DFT results

When As on Al's site at the As core of the 30° Shockley partial in AlAs (#216) (Burgers vector 1/6⟨112⟩, line along ⟨110⟩, glide plane (111), core structure: glide set, with its core atoms paired along the line, one defect per 16.1 Å of line) is calculated with r2SCAN, the distance between As and its closest neighboring atom at the core, charge 0 is 2.55 angstrom, the Löwdin charge on As at the dislocation core in charge state 0 is 0.20 e, the separation between the most favourable binding site and the centre of the dislocation core in charge state 0 is 2.2 angstrom and the percentage excess in Voronoi volume, in the pristine core, at its preferred site in charge state 0 is 7.2 %.